DFT results

| Formula | System | Functional | Remark | CBM exchange splitting ΔEex (minority − majority) [eV] |
|---|---|---|---|---|
| Al-substituted diamond (Fd-3m, Al/(Al+C) = 0.781%, Al content 1.4×10²¹ cm⁻³) | periodic array of neutral dopants, at the undoped r2SCAN lattice, no spin-orbit coupling | HSE06 on r2SCAN geometries | not checked against measurements; unreliable, as the coarse k-mesh may polarize the carriers falsely; its carriers are neither clearly free nor bound | 0.009 |
| Fd-3m silicon host with cadmium impurities at 3.12% occupancy of the Si site (1.5×10²¹ cm⁻³) | periodic array of neutral dopants, at the undoped r2SCAN lattice, no spin-orbit coupling | HSE06 on r2SCAN geometries | not checked against measurements; unreliable, as the coarse k-mesh may polarize the carriers falsely; its carriers are neither clearly free nor bound | 0.042 |